First-principles data

| compound | space group | case | method | RPBE equilibrium volume [Å³/atom] | E_form (GGA-RPBE) [eV per atom] |
|---|---|---|---|---|---|
| Hf2W3Tc2Zn | P4/mmm | compare: mixture | RPBE | 17.03 | -0.172 |
| Y2PtAs2 | P6_3mc | compare: mixture | RPBE | 22.92 | -1.287 |
| TiRu3O6 | R3 | compare: mixture | RPBE | 10.84 | -1.141 |